La2NiTiO6 (#14), calculated at 600 K; r²SCAN+U; κph ∥ a: 2.5 W m-1 K-1; κph ∥ b: 2.1 W m-1 K-1; lattice thermal conductivity along the c axis: 2.4 W m-1 K-1
Sr3AgSbO6 (#167); r²SCAN; high-frequency dielectric constant ε∞: 3.77; lattice contribution to the static dielectric constant: 9.82; refractive index n: 1.94; birefringence: 0.089; optical reflectivity at photon energies below Eg: 0.103; αe: 18.7 Å³ per formula unit
MgB2C2 (#64), holes; r²SCAN+SOC (remark: The undoped crystal's own electrons and holes change the coefficient by 10 μV/K or more up to 10¹⁸ per cm³ at 900 K, and the second set's often at heavier doping and lower temperature too. Those values hang on the gap, and on giving electrons and holes the same relaxation time. r2SCAN usually makes a gap too narrow. HSE06 gives these bands a gap of 1.85 eV); peak thermoelectric power factor per relaxation time at room temperature for a thermopower magnitude of 100 μV/K or more: 22 ×10¹⁰ W/(m K² s)
α-Ce(SO4)2·4H2O, conduction electrons; r²SCAN+SOC (remark: The undoped crystal's own electrons and holes change the coefficient by 10 μV/K or more up to 10¹⁸ per cm³ at 600 K and up to 10²⁰ at 900 K, and the second set's often at heavier doping and lower temperature too. Those values, of which some even have their sign reversed, hang on the gap, and on giving electrons and holes the same relaxation time. r2SCAN usually makes a gap too narrow. HSE06 gives these bands a gap of 2.56 eV; The electrons are so heavy that they may hop rather than move in bands, which the calculation assumes); Seebeck coefficient S at T = 600 K and doping concentration 1e+18 cm⁻³: -878 uV/K; Seebeck coefficient S at T = 600 K and doping concentration 1e+19 cm⁻³: -699 uV/K; Seebeck coefficient S at T = 600 K and doping concentration 1e+20 cm⁻³: -501 uV/K; Seebeck coefficient S at T = 600 K and doping concentration 1e+21 cm⁻³: -302 uV/K